Simulation summary

SiCl₄* → SiCl₃* + Cl* on Br-precovered, Si-terminated tetragonal WSi₂(112) (6.4 Br/nm²), 1.24 nm² cell by harmonic transition-state theory on rev-vdW-DF2 (remark: this method missed its lab check on clean surfaces' barriers; the layer has a lower arrangement that the search missed; the surface itself rearranges; counts from the reactant's rearranged layer; the top may be too high, as its layer is in a higher form than the reactant's; may be too fast, as any rise to the separated fragments isn't counted) -> log10 of the reaction probability per collision from the gas (300 °C, if the layer doesn't block it) -17.8
interfacial Fe in the Mo(110)/Si₃N₄(0001) coincidence interface (beta polymorph of Si₃N₄), substituting on the most open Mo site, one solute atom per 1.05 nm², matched at 15:2 surface cells, rotated by 19.5°, Si3N4 strained by 3.6% and 1.5% by r²SCAN (remark: not checked against measurements; an idealized interface, with no sites tried inside the Si3N4) -> segregation energy from a substitutional site in bulk Mo (negative if bound) -0.31 eV